Simulation summary

transition-state theory on r2SCAN+rVV10 gives the reaction Si-O + HBr → Si-Br + H-O of one molecule with one Si-O bond in porous organosilicate glass (SiCOH) with a CH3:Si ratio of 2:3 (Si27C18O45H54 model) (representative scissile bond of 1.61 Å, attacked Si center 4-fold coordinated by O, departing O 2-fold by Si with a bond angle of 143°) (remark: not checked against measurements; the glass is a bond-switching model; the highest of 2 saddles; no tunnelling or back reaction) a log10 of the prefactor in s⁻¹ (including the zero-point term, 25 °C) of 10.9, a log10 of the rate constant in s⁻¹ (once the molecule is beside the bond, 400 °C) of -0.6, a log10 of the rate per bond in s⁻¹ (in equilibrium with the gas at 1 bar, 400 °C) of -4.8, a log10 of the prefactor in s⁻¹ (including the zero-point term, 400 °C) of 11.7, a log10 of the rate constant in s⁻¹ (once the molecule is beside the bond, 900 °C) of 4.9 and a log10 of the rate per bond in s⁻¹ (in equilibrium with the gas at 1 bar, 900 °C) of -0.2.
transition-state theory on r2SCAN+rVV10 predicts that the reaction Si-H + HBr → Si-Br + H2 of one molecule with one Si-H bond in hydrogenated amorphous silicon carbonitride (SiCN:H) with 39% H (modelled as Si36N22C28H54) (at one 1.49 Å bond picked as typical, with the attacked Si bonded to 2 H and 2 C, and the leaving H to 1 Si) (remark: not checked against measurements; the glass is a bond-switching model; no tunnelling or back reaction) has a log10 of the prefactor in s⁻¹ (including the zero-point term, 900 °C) of 12.5.